At the DFT-r2SCAN level, intermetallic Y<sub>3</sub>Mg<sub>2</sub>Pt<sub>3</sub>In [Amm2] shows a bulk modulus of 97 GPa.
At the DFT-r2SCAN level, the lanthanum gallium tin oxide La<sub>3</sub>Ga<sub>5</sub>SnO<sub>14</sub> [P321] shows a mean Bader basin volume (La) of 18.9 Å³, a mean Bader basin volume (Ga) of 8.4 Å³, a mean Bader basin volume (Sn) of 9.8 Å³ and a mean Bader basin volume (O) of 14.1 Å³.
According to DFT-r2SCAN, intermetallic FeCoSn<sub>2</sub> [P2/m] has a volume of 18 Å³/atom.
At the DFT-r2SCAN level, LaYC4 [C2/m] shows an interband ε2 (3 eV) of 1.4 and an interband ε2 (5 eV) of 2.2.
At the DFT-r2SCAN level, intermetallic LaPd<sub>2</sub>Cu [Pnma] shows a unscreened plasma energy of free electrons of 2.80 eV, a least unscreened plasma energy over polarisations of 2.48 eV, a lowest plasmon of 9.14 eV, a sunlight absorbed by an opaque piece of 46 %, a daylight through a 10 nm film of 25 % and a width of hyperbolic range of 0.00 eV.
According to r2SCAN+rVV10, the barium lanthanum selenide BaLaSe<sub>2</sub> [P6<sub>3</sub>/mmc] has a mean Bader charge (Ba) of 1.27 e, a mean Bader charge (La) of 1.66 e and a mean Bader charge (Se) of -1.47 e.
According to r2SCAN+rVV10, C<sub>11</sub>H<sub>9</sub>ClN<sub>2</sub>O<sub>2</sub> [P-1] has a field gradient Vzz (Cl) of 34.4 ×10²¹ V/m², a field gradient's asymmetry (Cl) of 0.11, a quadrupole coupling size (Cl) of 67.9 MHz and a highest NQR line (Cl) of 34.0 MHz.
According to r2SCAN+rVV10, the strontium silver arsenide Sr<sub>2</sub>AgAs [Fm-3m] has a volume of 28 Å³/atom.